- film of hexagonal perovskite Ba5Ta4O15 (0001) on cubic MgRh2O4 (111): r²SCAN+rVV10 with HSE06 band edges valence band offset ΔEv (positive if lower in the substrate) -2.16 eV, conduction band offset ΔEc (positive if lower in the substrate) -0.92 eV
- cubic HfRu (110)/cubic KZnF3 (110) interface: r²SCAN+rVV10 with HSE06 band edges (remark: this method failed a lab check: a barrier's change between two metals on one substrate) n-type Schottky barrier height 2.80 eV, p-type Schottky barrier height 3.58 eV
- β-Ga2O3 (100)–TiPt3 interface: r²SCAN with HSE06 band edges (remark: this method failed its lab check) n-type Schottky barrier height 0.65 eV, p-type Schottky barrier height 3.53 eV
- AlGaN2 (000-1)–NiAl interface: r²SCAN with HSE06 band edges (remark: this method failed its lab check) n-type Schottky barrier height 1.29 eV, p-type Schottky barrier height 2.89 eV
- Mo (110)/B2O3 (01−11) interface: r²SCAN+rVV10 metal–substrate distance 1.98 angstrom
- film of cubic GaSb (110) on tetragonal CdZnTe2 (100) [zincblende (110)], coincidence cell 2: HSE (remark: not checked against measurements) valence band offset ΔEv (positive if lower in the substrate) 0.74 eV, conduction band offset ΔEc (positive if lower in the substrate) -0.15 eV
- Cd on AlGaSb2(001): r²SCAN interface energy per unit area 0.44 J m⁻²
- Fe (110)/LaAlO3 (10−10) interface: r²SCAN+rVV10 with HSE06 band edges n-type Schottky barrier height 1.73 eV
- Al (111)/MgO (001) interface: r²SCAN+rVV10 metal–substrate distance 2.61 angstrom
- calcium ferrite-type SrIn2O4 (001) on orthorhombic CaSc2O4 (001): r²SCAN+rVV10 work of separation (WoS) 2.92 J m⁻², closest atomic contact across the interface 2.11 angstrom, interface dipole Δ 0.10 eV
- F-43m BN(100) on P63/mmc LaSeF(10-10): r²SCAN+rVV10 work of separation (WoS) 1.37 J m⁻², closest atomic contact across the interface 1.45 angstrom, interface dipole Δ 2.35 eV
- TiSi2 (111) (Fddd)/hexagonal WSe2 (0001) interface: r²SCAN+rVV10 with HSE06 band edges (remark: this method failed a lab check: a barrier's change between two metals on one substrate) n-type Schottky barrier height 0.73 eV, p-type Schottky barrier height 0.69 eV
- MoSi3 on a-ZrO2: r²SCAN with HSE06 band edges (remark: a learned potential made the glass; doubtful) p-type Schottky barrier height 3.916 eV
- Hf3Sn on a-HfO2: r²SCAN with HSE06 band edges (remark: a learned potential made the glass; doubtful) p-type Schottky barrier height 4.337 eV
- largely disordered Zn on a-HfSiO4, interfacial oxygen 7 nm⁻²: r²SCAN (remark: a learned potential made the glass; this method failed its lab check) effective work function 4.658 eV
- Fm-3m Ni(110) on I-42d CuGaTe2(110): r²SCAN+rVV10 closest atomic contact across the interface 2.33 angstrom, interface dipole Δ -0.10 eV